DFT results

Within r2SCAN+rVV10, monoclinic In2SeS [Cm, No. 8] (remark: doubtful: it includes the strain energy of another functional's geometry) is found to have an energy difference ΔE with respect to the Pm arrangement having 50% dissimilar-atom pairs of 1.527 meV per atom.
Within GGA-PBE, MgZnGe2O4 [Cm] (remark: doubtful: it includes the strain energy of another functional's geometry) is found to have an energy difference ΔE with respect to the Pm arrangement having 50% dissimilar-atom pairs of -2.176 meV per atom.